## H at the [-111] Σ13 (431) symmetric tilt grain boundary in bcc Mo, 1 solute atom per 1.01 nm²
GGA-PBEsol results
remark: only its sign in r2SCAN was checked against measurements
solute-induced change in the work of separation per solute atom in the Rice-Wang model, lowest-energy site on either fracture surface (negative = embrittling): -0.56 eV

## Cl at the Σ7 (321)[-111] symmetric tilt grain boundary in fcc Cu, substituting for Cu 1.4 Å from the boundary plane, one solute atom per 0.96 nm²
r²SCAN results
remark: this method missed its lab check; the solute relaxes over 1 Å off that site
E_seg vs. substitutional solute in bulk Cu (E_seg < 0: segregation favored): -0.79 eV

## gas-phase dissociative electron attachment e⁻ + nPrSH → CH3CH2CH2S⁻ + H, parent molecule: 1-propanethiol
r2SCAN-D4//ωB97X-D3(BJ) results
remark: not checked against measurements
reaction threshold energy from thermochemistry at 0 K: 1.72 eV

## bare Si(100), with buckled dimers (p(2×2)), O atom (in C5O5W; bonded to C; O-C 1.14 Å) of reacted W(CO)6 (split into C5O5W (on Si) and CO (on Si)), coverage 0.85 per nm²
PBEsol ΔSCF on r2SCAN+rVV10 geometries results
remark: its lab check passed, but had no case like this; other products may be lower; less sure, as electrons probably drifted into a level that the hole pulls down
binding energy E_b of the oxygen 1s level with respect to the vacuum level of the surface without adsorbates (calibrated to one measured line): 538.49 eV

## the aqueous cleavage of the Si-Si bond of Si(OH)3-SiH3 (a cluster model of silicon) by F⁻, 2 further explicit waters, etchant at 1 mol/L, associative path
DLPNO-CCSD(T)/CBS//B3LYP-D4 plus ωB97M-V/SMD solvation results
remark: this method missed its lab check
Gibbs free energy of the product complex relative to the separated reactants at 25 °C: -93.0 kJ mol⁻¹

## wurtzite GaN in P63mc, B on Ga's site, in its lowest form at each charge
DD-r2SCAN results
remark: not checked against measurements
minimum eigenvalue of the elastic dipole tensor P(q = +1), electron chemical potential at the VBM (positive for a defect that expands the host): -11.3 eV
middle eigenvalue of the elastic dipole tensor, charge state +1, E_F at the valence band maximum (positive for lattice expansion): -11.3 eV
P_max(q = +1, E_F = E_VBM), largest eigenvalue of the elastic dipole tensor (positive = expansion): -2.0 eV

## adsorbed H atom on an isolated single layer of 2D antimony in the buckled honeycomb phase
rev-vdW-DF2 results
remark: not checked against measurements
binding energy of the free neutral atom to the sheet (positive if bound): 1.36 eV

## Al3Sc (scandium trialuminide) in Pm-3m, slip by 1/2[1-10] on the (111) plane, interlayer gap 2.34 Å at the cut, equibiaxial tensile strain of 2% within the slip plane
RPBE on r2SCAN geometries results
remark: not checked against measurements
unstable stacking-fault energy, relaxed only along the normal: 848 mJ/m²
generalized stacking fault energy (GSFE) at the end of the slip path, relaxed only normal to the fault plane: 496 mJ/m²